{"compound": "B-Ta2O5", "space_group": "C2/c, monoclinic", "system": "Ir_{Ta} defect", "method": "r2SCAN with HSE06 band edges", "remark": "spin-orbit coupling matters here, and is left out; less sure for a partly filled d or f shell; the carriers may be the host's own; a charge may not be stable; the host's gap is unsure", "(4+/3+) CTL above the VBM [eV]": 0.42, "(4+/3+) CTL below the CBM [eV]": 4.32}
{"compound": "amorphous In-Zn oxide (In:Zn = 1:3)", "system": "Zn atom (bonded to 5 O; 2.73 Å from the defect) at an O vacancy holding two H (charge +2; as one H on metal and a hydroxyl; the missing O was bonded to 1 In and 3 Zn; nearest metals Zn at 1.9 Å, Zn at 1.9 Å, In at 2.4 Å, Zn at 2.5 Å and Zn at 3.0 Å)", "method": "HSE06 on r2SCAN geometries", "remark": "such values missed their lab check; a learned potential made the glass", "C_Q(⁶⁷Zn) [MHz]": -29.1}